First-principles data

According to r2SCAN+rVV10, a 4-atom Co cluster on hydroxylated monoclinic HfO2(-111), with 2.3 terminal OH and 2.3 bridging OH per nm² (lowest heaped or upright form) has a shortest Co-Co distance within the cluster of 2.23 Å, a shortest distance to a surface O atom of 1.87 Å, a net Bader charge on the cluster of 0.36 e, a net Hirshfeld spin moment on the cluster of 6.5 μB and an adhesion energy against the free cluster frozen in this shape (positive if bound) of 4.59 eV.